DFT results

| Crystal | Case | Method | Remark | Solute binding energy relative to a substitutional site in bulk Ru, negative if bound [eV] |
|---|---|---|---|---|
| Nb at the Σ7 (21-30)[0001] symmetric tilt grain boundary in hcp Ru | substituting on the most open Ru site, one solute atom per 0.61 nm² | r2SCAN meta-GGA | this method missed its lab check | -1.15 |